Ag₂FeSiS₄ (Pc) was studied in r2SCAN+rVV10, where its net moment equals 0.00 μB per atom.
Y₂Rh₃B₃C₂ (P4/nmm) was studied in r2SCAN+rVV10, where its volume equals 12.6 Å³ per atom.
Within HSE, Fe2P-type BaCl₂ is found to have a calculated band gap of 5.85 eV.
Mn2Ni4ZnAl (P4/mmm) was studied in r²SCAN, where its energy of formation equals -0.39 eV per atom.